hybrid DFT (HSE06) gives an O vacancy near the interface of SiO2 on 4H-SiC(1-100) (5.5 Å into the amorphous SiO2 from interface 1, at a site bonded to 2 Si) (remark: one site in one model; this method missed its lab check) an isotropic 29Si hyperfine splitting constant of the atom bearing the most spin density, in the +1 charge state of -1085.2 MHz.

harmonic transition-state theory on r2SCAN+rVV10//rev-vdW-DF2 predicts that the reaction Ru(dmbd)(CO)3* → Ru(dmbd)(CO)2* + CO* on Ru(10-15) precovered with 1.2 dmbd per nm² (1.69 nm² cell, dmbd: 2,3-dimethylbutadiene) (remark: the same calculation in rev-vdW-DF2 missed its lab check on clean surfaces' barriers; an adsorbed state may be short-lived; only an estimate, as no saddle converged; may be too fast, as any rise to the separated fragments isn't counted) has a log10 of the rate constant of the forward reaction in s⁻¹ at 200 °C of 8.1, a log10 of the rate constant of the forward reaction in s⁻¹ at 300 °C of 8.7 and a log10 of the rate constant of the forward reaction in s⁻¹ at 400 °C of 9.1.